Computed values

Within DFT-r2SCAN, monoclinic Ba4CuInBi4 [P2_1/c, No. 14] is found to have a calculated band gap of 0.45 eV. Within DFT-r2SCAN, monoclinic K4CuSb3 [P2_1, No. 4] is found to have an enthalpy of formation of -0.47 eV atom⁻¹.